formula	space group	case	method	remark	result
gaseous NbH	-	name: niobium monohydride	binary-encounter-Bethe (BEB) theory on G0W0 levels//ωB97X-D3(BJ)	not checked against measurements	peak total electron-impact ionization cross section 8.10 Å²; electron energy at the peak of the ionization cross section 52 eV
bare α-Al2O3(1-102)	-	ordered monolayer of the phosphonic acid C6H7O3P (R-PO(OH)2 → RPO3H* + H*, R = phenyl, H* on a surface anion), 2.74 molecules per nm², 2 per cell	optB88-vdW on rev-vdW-DF2 geometries	not checked against measurements; protons moved, so the layer isn't quite the equation's product	reaction energy per molecule (from the uncoated surface and the gas, negative if favourable) -4.60 eV
monoclinic HfO2	P21/c	La on Hf's site next to Nb on Hf's site, charge +2, spin 1, about C1 symmetry, nucleus: Nb with 7 O at 1.87 to 2.27 Å, part of the defect, 7.77 Å from the atom with the most spin	DD-PBE0 on HSE06 geometries	not checked against measurements; the sign means little, as η is near 1	quadrupole coupling eQVzz/h of ⁹³Nb 74.2 MHz
free-standing (101) slab of polar orthorhombic (Pca21) ZrO2 with 8 cation layers	-	polar axis c, with 3 NH3 taken up on each face per 37 Å² cell	one-shot HSE06 on r²SCAN+rVV10 orbitals and geometries	not checked against measurements; it may have no barrier to the lower form; sensitive to the arrangement of H; only metastable; the k-mesh can miss a band edge	ionisation energy (polarization's negative face) 5.17 eV; electron affinity (polarization's negative face) 1.90 eV
gaseous SnMe2(OH)2	-	name: dihydroxodimethyltin	binary-encounter-Bethe (BEB) theory on G0W0 levels//ωB97X-D3(BJ)	this method missed its lab check	peak total electron-impact ionization cross section 14.1 Å²
SiO2 on 4H-SiC(11-20)	-	O vacancy (charge 0; 3.9 Å into the amorphous SiO2 from the interface; nearest its centre are Si at 1.3 Å, Si at 1.4 Å and O at 2.2 Å) in a stack	PBEsol on HSE06 geometries	atoms' shifts narrowly missed their lab check; one small model of the interface	initial-state Si 2p binding-energy shift caused by the defect (one atom 1.3 Å from the defect's centre) -0.06 eV; initial-state Si 2p binding-energy shift caused by the defect (one atom 1.4 Å from the defect's centre) 0.04 eV; initial-state O 1s binding-energy shift caused by the defect (one atom 2.2 Å from the defect's centre) 0.21 eV; initial-state O 1s binding-energy shift caused by the defect (one atom 2.3 Å from the defect's centre) 0.06 eV; initial-state O 1s binding-energy shift caused by the defect (one atom 2.4 Å from the defect's centre) -0.04 eV; initial-state O 1s binding-energy shift caused by the defect (one atom 2.5 Å from the defect's centre) -0.02 eV
monoclinic gallium oxide	-	Se_O, charge +3, spin 1/2, on the O site with 3 Ga at a mean 1.91 Å, about C1 symmetry, nucleus: O with 3 Ga at 1.85 to 1.97 Å, 2.95 Å from the atom with the most spin	r²SCAN on HSE06 geometries	this charge is never the stable one; in a test radical the isotropic part was over 25% off the all-electron value	isotropic ¹⁷O hyperfine coupling a -21.1 MHz; axial ¹⁷O hyperfine coupling b (A∥ = a + 2b) -9.97 MHz
amorphous phase of Hf2Si2O5N2	-	one N2 molecule, at one cell's lowest site, centred 2.39 Å from the nearest atom of the undisturbed glass, closest contact N to Hf 2.45 Å	rev-vdW-DF2 on r²SCAN+rVV10 geometries	not checked against measurements; a learned potential made the glass	solution energy (from the free gas, negative if bound) 0.18 eV
amorphous HfF4	-	ligand transfer F* + SiCl2(CH3)2 → Cl* + SiFCl(CH3)2, which hands Cl to a top Hf atom (originally bonded to 6 F), 1.39 nm² cell	rev-vdW-DF2//r²SCAN+rVV10	not checked against measurements; one site of one small amorphous model	energy of the most strongly bound state found (relative to the separated reactants) -1.06 eV; reaction energy (from the most strongly bound state found to the separated products) 0.85 eV
amorphous In-Zn oxide (In:Zn = 1:3)	-	Zn atom (neighbours O at 1.92, 1.93, 1.98 and 2.08 Å; nearest metal In at 2.90 Å; 2.21 Å from the defect) at an O vacancy (charge +2; the missing O was bonded to 1 In and 2 Zn; nearest metals Zn at 2.2 Å, In at 2.2 Å, Zn at 2.2 Å, Zn at 2.5 Å and Zn at 2.8 Å)	LAK on r²SCAN geometries	such values missed their lab check; a learned potential made the glass	quadrupole coupling C_Q of ⁶⁷Zn 25.2 MHz; field-gradient asymmetry η 0.34
a free-standing (110) film of 8 cation layers cut from cubic (fluorite, Fm-3m) CeO2	-	with 2 HCl taken up on each face per 42 Å² cell	r²SCAN+rVV10	not checked against measurements	surface energy (mean of both faces, relative to the crystal and free HCl at 0 K) 0.07 J/m2; energy relative to the bulk cubic (fluorite, Fm-3m) phase and free HCl at 0 K 24.1 meV per cation; energy change from the bare film (per HCl taken up, negative if favorable) -1.768 eV
interstitial fluorine impurity just beneath the (110) face of rhodium	-	1.6 F atoms/nm², most stable site up to 2.15 Å deep	RPBE on rescaled rev-vdW-DF2 geometries	the same calculation in rev-vdW-DF2 missed its lab check on pure metals; a host atom moved far off its site	absorption energy (F taken from gaseous HF minus ½ H2, negative if exothermic) 4.26 eV; energy relative to F on the surface 4.25 eV
HfSiO4	I41/amd	vanadium (V, which isn't a vacancy) on Hf's site, charge -1, spin 1, about Cs symmetry, nucleus: Hf with 8 O at 2.10 to 2.29 Å, 3.52 Å from the atom with the most spin	HSE06	hardly checked against measurements for such a metal; the isotropic part lacks core polarization	isotropic ¹⁷⁷Hf hyperfine coupling a 2.97 MHz; axial ¹⁷⁷Hf hyperfine coupling b (A∥ = a + 2b) 0.20 MHz
reaction Co(iPr-amd)2* → Co(CH3CH(CH2)NC(CH3)NCH(CH3)CH3)(iPr-amd)* + H* on Co/Si-terminated CoSi(100) precovered with 14.1 Si per nm²	-	1.56 nm² cell, iPr-amd: N,N'-diisopropylacetamidinate	RPBE//rev-vdW-DF2	the surface itself rearranges; DFT didn't follow the whole path; may be bound too weakly, as this method favours another spin; the reactant is unbound in this method, so this means little	activation barrier from the adsorbed reactant 2.30 eV
reaction Ir(CH2CHCHCH2)(Cp)* → Ir(CH2CHCHCH2)* + (Cp)* on Ir(211) precovered with 7.7 O per nm²	-	1.82 nm² cell	harmonic transition-state theory on optB88-vdW//rev-vdW-DF2	the same calculation in rev-vdW-DF2 missed its lab check on clean surfaces' barriers; the barrier may be too high, as the path starts above the reactants' lowest state; DFT didn't follow the whole path; may be too fast, as any rise to the separated fragments isn't counted	log10 of the forward rate constant in s⁻¹ (200 °C) -8.2; log10 of the forward rate constant in s⁻¹ (300 °C) -4.7; log10 of the forward rate constant in s⁻¹ (400 °C) -2.2; log10 of the reaction probability per collision from the gas (300 °C, if the layer doesn't block it) -3.6
B diffusion in bulk hcp Ru	-	-	r2SCAN	this method missed its lab check	activation energy including any defect formation 1.75 eV